With AM05, we obtain for SnSiSe in P4/nmm, No. 129 a D(E) averaged from about 0.2 eV below to about 0.2 eV above E_F of 0.287 states/eV per atom.